First-principles data

crystal & symmetry & case & theory & length of the shortest H–Hf bond at the defect center [angstrom] & fluorine–hydrogen bond distance in the defect center [angstrom] \\
\hline
o-hafnia & Pca2₁, no. 29 & complex formed by a F dopant on an O site and H at an interstitial site, q = 0, 3-coordinate O site, point group C1 & HSE06 at r2SCAN's lattice & 1.960 & 2.041 \\